ZnMnIrO6 [P-31c] by r2SCAN+U => EFG asymmetry (Mn) 0.12
IrPdZn6 [Pmm2], 193Ir Mössbauer resonance by r²SCAN => iridium quadrupole splitting Δ -0.93 mm/s, zz component of the Ir electric-field-gradient tensor in its principal axis system -5.45 ×10²¹ V/m², EFG asymmetry (Ir) 0.80
Ga2Si2O7 [P2_1/c], vanadium at the Ga position by r2SCAN with HSE06 band edges => charge-state transition level (-/0) under the CBM 0.58 eV
Na3NpSb2Te6 [C2/m] by r2SCAN+rVV10 => average Bader volume of Na 10.2 Å³, average Bader volume of Np 24.0 Å³, average Bader volume of Sb 25.0 Å³, average Bader volume of Te 46.0 Å³